Simulation summary

| Formula | System | Method | Remark | Result |
|---|---|---|---|---|
| gaseous PtCp(OH) | name: (cyclopentadienyl)(hydroxo)platinum | ωB97M-V//ωB97X-D3(BJ) | not checked against measurements; spin-contaminated | anion vertical detachment energy (the anion is rearranged) 2.35 eV |
| gaseous BCl3(OMe2) | name: trichloro(dimethyl ether)boron | ωB97M-V//ωB97X-D3(BJ) | not checked against measurements; spin-contaminated; not a one-electron transition, so may not be a spectrum's first strong band | anion vertical detachment energy (the anion is in loosely held pieces) 5.73 eV |
| gaseous CF3C≡CF | name: tetrafluoropropyne | ωB97M-V//ωB97X-D3(BJ) | not checked against measurements; unsure, as CCSD(T) disagrees | anion vertical detachment energy 2.62 eV |
| gaseous HfH2F | name: fluorodihydridohafnium | PBE0-D3(BJ)//ωB97X-D3(BJ) | not checked against measurements | anion vertical detachment energy 0.71 eV |
| gaseous BCl2(NH2) | name: aminodichloroborane | r²SCAN-D4//ωB97X-D3(BJ) | not checked against measurements; the ion is at best metastable | anion vertical detachment energy 0.83 eV |
| gaseous Zr(NH2)(NMe2) | name: amido(dimethylamido)zirconium | ωB97M-V//ωB97X-D3(BJ) | not checked against measurements | anion vertical detachment energy 0.55 eV |
| gaseous SiCl4 | name: silicon tetrachloride | ωB97M-V//ωB97X-D3(BJ) | not checked against measurements | anion vertical detachment energy 2.79 eV |
| gaseous AsI2 | name: arsenic diiodide | PBE0-D3(BJ)//ωB97X-D3(BJ) | not checked against measurements; a ground state's spin is unsure; probably a little low, as the bonds to iodine come out too short | anion vertical detachment energy 2.00 eV |
| gaseous Ru(CO)(CNMe) | name: carbonyl(methyl isocyanide)ruthenium | B2GP-PLYP-D3(BJ)//ωB97X-D3(BJ) | not checked against measurements; lacks the spin-orbit correction | anion vertical detachment energy 1.93 eV |
| gaseous CoF(CO)3 | name: tricarbonylfluorocobalt | B2GP-PLYP-D3(BJ)//ωB97X-D3(BJ) | not checked against measurements; spin-contaminated | anion vertical detachment energy 1.59 eV |
| gaseous Ti(SH)2 | name: bis(sulfanyl)titanium | B2GP-PLYP-D3(BJ)//ωB97X-D3(BJ) | not checked against measurements; a ground state's spin is unsure; spin-contaminated; not a one-electron transition, so may not be a spectrum's first strong band | anion vertical detachment energy 1.24 eV |
| gaseous ReH2 | name: rhenium dihydride | r²SCAN-D4//ωB97X-D3(BJ) | not checked against measurements | anion vertical detachment energy 1.27 eV |
| gaseous RhCp(NMe3) | name: (cyclopentadienyl)(trimethylamine)rhodium | B2GP-PLYP-D3(BJ)//ωB97X-D3(BJ) | not checked against measurements; a ground state's spin is unsure; spin-contaminated; an electronic state is unsure; the ion is at best metastable | anion vertical detachment energy 0.04 eV |
| gaseous CrO2Cl | name: chlorodioxochromium | PBE0-D3(BJ)//ωB97X-D3(BJ) | not checked against measurements | anion vertical detachment energy 3.89 eV |
| gaseous OsI4 | name: osmium tetraiodide | B2GP-PLYP-D3(BJ)//ωB97X-D3(BJ) | not checked against measurements; probably a little low, as the bonds to iodine come out too short | anion vertical detachment energy 3.76 eV |
| gaseous BCl2(NHtBu) | name: (tert-butylamino)dichloroborane | ωB97M-V//ωB97X-D3(BJ) | not checked against measurements; the ion is at best metastable | anion vertical detachment energy 0.98 eV |